First-principles data

r2SCAN+U gives rhombohedral MgWF₆ (space group No. 148) an other spins edge below the valence band top of 3.78 eV and an other spins edge above the conduction band bottom of 1.04 eV.

r2SCAN+rVV10 predicts that triclinic C₁₃H₁₃ClCuN₂O₃ (space group No. 2) has an other spins edge below the valence band top of 0.12 eV and an other spins edge above the conduction band bottom of 0.52 eV.

r2SCAN+U gives rhombohedral CsLi₂CeBr₆ (space group No. 148) an other spins edge below the valence band top of 1.47 eV and an other spins edge above the conduction band bottom of 0.84 eV.

r²SCAN gives orthorhombic FrK₂PtO₂ (space group No. 58) an other spins edge below the valence band top of 0.26 eV and an other spins edge above the conduction band bottom of 1.18 eV.

r²SCAN predicts that monoclinic Cs₂Rb₃OsO₆ (space group No. 12) has an other spins edge below the valence band top of 1.46 eV and an other spins edge above the conduction band bottom of 0.22 eV.

r2SCAN+U predicts that triclinic LiNp₄O₁₂ (space group No. 2) has an other spins edge below the valence band top of 0.65 eV and an other spins edge above the conduction band bottom of 0.06 eV.

r2SCAN+U gives monoclinic LiBa₄Pu₃O₁₂ (space group No. 12) an other spins edge below the valence band top of 0.23 eV and an other spins edge above the conduction band bottom of 0.07 eV.

r²SCAN predicts that rhombohedral FrReF₆ (space group No. 166) has an other spins edge below the valence band top of 3.62 eV and an other spins edge above the conduction band bottom of 0.82 eV.

r2SCAN+rVV10 predicts that triclinic C₂₄H₂₄CuN₆O₈S₂ (space group No. 2) has an other spins edge below the valence band top of 0.14 eV and an other spins edge above the conduction band bottom of 0.85 eV.

r2SCAN+rVV10 gives Tb6IrI10 (space group P-1) an other spins edge below the valence band top of 0.05 eV and an other spins edge above the conduction band bottom of 0.72 eV.

r²SCAN gives GdTc3O12 (space group R3c) an other spins edge below the valence band top of 0.01 eV and an other spins edge above the conduction band bottom of 0.06 eV.

r²SCAN gives NaGdCr2O8 (space group I-4m2) an other spins edge below the valence band top of 0.01 eV and an other spins edge above the conduction band bottom of 0.08 eV.

r2SCAN+U predicts that tetragonal CdCoFeF₆ (space group No. 102) has an other spins edge below the valence band top of 1.29 eV and an other spins edge above the conduction band bottom of 0.07 eV.

r2SCAN+U gives BaSr2CrF8 (space group P-1) an other spins edge below the valence band top of 3.41 eV and an other spins edge above the conduction band bottom of 0.35 eV.

r2SCAN+U+rVV10 gives triclinic C₂H₁₈CoN₂O₁₂S₂ (space group No. 2) an other spins edge below the valence band top of 0.48 eV and an other spins edge above the conduction band bottom of 1.35 eV.

r²SCAN gives monoclinic K₃AmO₄ (space group No. 13) an other spins edge below the valence band top of 1.05 eV and an other spins edge above the conduction band bottom of 2.22 eV.